DFT results

molybdenum impurity at the CSL Σ9 (221)[1-10] symmetric tilt boundary in fcc iridium, solute swapped for an Ir atom 3.7 Å from the plane of the boundary, one per 0.89 nm² of boundary area / r²SCAN (remark: this method missed its lab check) / energy of the segregated solute minus that of the solute on a substitutional site in bulk Ir -0.20 eV
interfacial Mo in the Ir(111)/Al2O3(0001) coincidence interface (alpha polymorph of Al2O3, Al-terminated), substituting on the most open Ir site, one solute atom per 0.77 nm², matched at 3:1 surface cells, rotated by 30°, Al2O3 strained by -1.1% and -1.1% / r²SCAN (remark: not checked against measurements; an idealized interface, with no sites tried inside the Al2O3; the cell's two interfaces act on each other across the thin layer) / energy of the segregated solute minus that of the solute on a substitutional site in bulk Ir 0.43 eV